Simulation summary

tungsten mononitride (P6₃mc, No. 186), (101̄0) slab, 7.5 Å thick
functional: DFT (PBEsol)
surface formation energy: 1.6 J m⁻²

BAlN₂ (P3m1, No. 156), (112̄0) slab, 4.3 Å thick
functional: MS2
remark: doubtful: it includes the strain energy of another functional's geometry
surface formation energy: 1.6 J m⁻²

Al5N2P2As (R3m), (11-20) surface, 5.4 Å film
functional: SevenNet-0 (machine-learned potential)
surface formation energy: 0.5 J m⁻²

SnPbGe₂ (tin lead germanide) (Pmn2₁, No. 31), (100) slab, 6.6 Å thick
functional: DFT (PBEsol)
surface formation energy: 0.6 J m⁻²